DFT results

layered hexagonal GaN alloyed with Sc (16.7% of the cation sublattice), flat layers imposed, epitaxial constraint: wurtzite-phase (0001), biaxial strain -1%, single quasirandom configuration, Ga40Sc8N48 by HSE06 on r2SCAN+rVV10 geometries (remark: not checked against measurements) -> highest occupied eigenvalue with the wurtzite film's set to zero (anion alignment) 0.53 eV, anion-aligned CBM shift from the wurtzite film 0.22 eV